Calculated properties

ordered Hf₀.₅Zr₀.₅O₂ in Pc, complex formed by a carbon-for-oxygen substitution and a silicon-for-hafnium substitution (CO–SiHf), polar orthorhombic phase, Hf and Zr in alternate (001) planes, charge +1, spin 1/2, on the O site with 2 Hf and 1 Zr at a mean 2.11 Å, about C1 symmetry, nucleus: Hf with 7 O at 2.09 to 2.24 Å, 3.11 Å from the atom with the most spin | PBEsol on HSE06 geometries (remark: the isotropic part lacks core polarization) | isotropic hyperfine coupling constant of ¹⁷⁷Hf 27.7 MHz | ¹⁷⁷Hf dipolar HFC A_dip (A∥ = A_iso + 2A_dip) 1.56 MHz
gaseous Mo(NHSi(NH2)3)F5 | ωB97X-D3(BJ) | net dipole moment 8.25 D
hydroxylated rutile SnO₂ (110) surface (4.7 terminal OH/nm², 4.7 bridging OH/nm²) after Br substitution of 4.7 OH/nm², removal of one surface atom as SnBr4(g), 1.29 nm² supercell | RPBE//r2SCAN+rVV10 (remark: not checked against measurements; an upper bound; sensitive to the slab's thickness) | energy of removal at the most favourable site found, using surface ligands where any are needed 1.61 eV
polar orthorhombic (Pca21) ZrO2 with Ce on 12.5% of the cation sites, (111) film at -2% biaxial strain, one quasi-random Zr28Ce4O64 cell, uniform polarization reversal with the polar and spacer layers swapping roles | r2SCAN+rVV10 (remark: not checked against measurements) | polarization reversal barrier 13.6 meV per formula unit | energy of the switched state relative to the initial state, with the dopant sites unchanged 5.9 meV per formula unit | half the switched polarization along c 48.8 μC/cm² | out-of-plane Ps 29.1 μC/cm²
sapphire (aluminum(III) oxide), complex formed by a calcium-for-aluminum substitution and a germanium-for-aluminum substitution (CaAl–GeAl), charge +1, spin 1/2, about C1 symmetry, nucleus: O with 3 Al at 1.86 to 1.94 Å, 1 O at 2.12 Å and 1 Ca at 2.14 Å, 2.12 Å from the atom with the most spin | PBEsol on HSE06 geometries | isotropic hyperfine parameter a for ¹⁷O -47.3 MHz | axial component of the ¹⁷O hyperfine tensor, (A∥ − A_iso)/2 -59.2 MHz | CQ(¹⁷O) -4.84 MHz | net spin within the atom's Voronoi cell 0.366 electrons
Ga-Zn-O in the amorphous phase (Ga:Zn at. ratio 2:1), Ga atom (bonded to 4 O; 3.67 Å from the defect) at an O vacancy (charge +2; the missing O was bonded to 2 Ga and 1 Zn; nearest metals Zn at 2.2 Å, Ga at 2.9 Å, Ga at 3.4 Å, Ga at 3.4 Å and Zn at 3.4 Å) | HSE06 on r2SCAN geometries (remark: such values missed their lab check; a learned potential made the glass; includes a lasting rearrangement of the glass; the sign means little, as η is near 1) | ⁷¹Ga quadrupole coupling C_Q (eQV_zz/h) 16.8 MHz
near-interface O vacancy at SiO₂ on fully relaxed Si₀.₂₅Ge₀.₇₅(001), in the amorphous SiO₂, 0.0 Å away from interface 1 | HISS (remark: one site in one model; shallow levels aren't counted) | equilibrium defect charge state across the full band gap of Si₀.₂₅Ge₀.₇₅ 0.00 e
fluorinated (111)-oriented slab of bixbyite Y₂O₃ with 3.1 × 10¹⁴ fluorine atoms per cm², reaction Y* + 3 F* + SiH4(g) → Y vacancy + YHF2(g) + SiH3F(g) at a top Y atom (originally bonded to 3 O and 3 F), 1.94 nm² supercell | r2SCAN+rVV10 (remark: this method missed its lab check on which materials etch) | energy of the overall reaction per atom removed 9.98 eV
ordered Mg₀.₅Zn₀.₅O in Pmc2₁, interstitial nickel (Niᵢ), alloy with ordered site occupancies | r2SCAN with HSE06 band edges (remark: a lower state may be missing; less sure for a partly filled d or f shell; the host's gap may be too narrow) | ε(+1/0) − Ev 2.96 eV | donor ionization energy (+1/0) 0.91 eV
gas-phase protolytic ligand exchange between MoF₅ and (CH₃)₃CNH₂ forming Mo((CH₃)₃CNH)F₄ and HF | PW6B95-D3(BJ)//ωB97X-D3(BJ) (remark: the same calculation in ωB97M-V missed its lab check on transition metals' reaction enthalpies) | enthalpy of reaction at 298 K -49.0 kJ/mol
[Rh(NH₃)₅(H₂O)]³⁺ dissolved in water, octahedrally coordinated, singlet spin state | ωB97M-V/SMD//B3LYP-D4 with no outer waters | lowest Wiberg bond order from Rh to ammonia 0.41 | maximum Wiberg bond index of the Rh-NH3 bonds 0.51 | Rh–OH₂ bond order (Wiberg) 0.27
a-Si:H (10% H, H₁₂Si₁₀₈ cell), reaction Si-Si + CH3OH → Si-OCH3 + H-Si of one molecule with one Si-Si bond, at one 2.36 Å bond picked as typical, with the attacked Si bonded to 4 Si, and the leaving Si to 4 Si at angles of 88°, 102° and 111° to the bond, in the product | r2SCAN+rVV10 (remark: a learned potential made the glass) | attacked silicon to leaving silicon distance 3.60 Å | distance between the attacked Si and the O of the molecule 1.71 Å | internuclear distance r from the transferred H to the O of the attacking molecule 4.12 Å | Si(leaving)–H(transferred) distance 1.50 Å